Calculated properties

Calculations on a ferroelectric Pca2_1 Hf0.5Zr0.5O2(001) film sandwiched between W(110) electrodes under short-circuit conditions (8-cation-plane film, ordered cation arrangement, bcc W electrodes strained in-plane to match the film, sharp interfaces, single domain, P referenced to the cubic fluorite phase and pointing up, O interstitial between cation planes 2 and 3 counted from the bottom, 1 per 79 Å², charge-neutral supercell) with r2SCAN+rVV10 (remark: not checked against measurements; the added atom left the layer that it was put in) yield a formation energy of the added O, relative to O2 at 0 K, uncorrected of -1.03 eV, a defect-induced change in total Bader electron population of the bottom electrode's host atoms of -0.41, a Bader electron transfer from the defect to the top electrode atoms of -0.15 and a Bader charge of the added O of -1.24 e.